Calculated properties

Task: estimate the r²SCAN+rVV10 result for an isolated In atom on TiN(111) precovered with 1 ML of NH at the next-layer N positions (remark: an idealized termination).
Answer: distance to the nearest N atom (at the easiest hop's saddle) 2.34 Å, height above the clean surface's outermost atom (at the easiest hop's saddle) 0.82 Å, Bader charge (at the easiest hop's saddle) 0.60 e and magnitude of its Hirshfeld spin moment (at the easiest hop's saddle) 0.00 μB

Q: What does r²SCAN+rVV10 give for one adsorbed In atom on the bare (100) surface of ZrN (remark: the program warned about an electronic state)?
A: The distance to the nearest N atom (at the easiest hop's saddle) is 2.89 Å, the height above the clean surface's outermost atom (at the easiest hop's saddle) is 2.37 Å, the Bader charge (at the easiest hop's saddle) is -0.23 e and the magnitude of its Hirshfeld spin moment (at the easiest hop's saddle) is 0.00 μB.

Task: estimate the r²SCAN+rVV10 result for an isolated Cu atom on Pt(111) precovered with 1/4 monolayer of N (remark: the program warned about an electronic state; the added element's arrangement is assumed).
Answer: distance to the nearest N atom (at its lowest site) 1.92 Å, height above the clean surface's outermost atom (at its lowest site) 0.82 Å, Bader charge (at its lowest site) 0.59 e and magnitude of its Hirshfeld spin moment (at its lowest site) 0.00 μB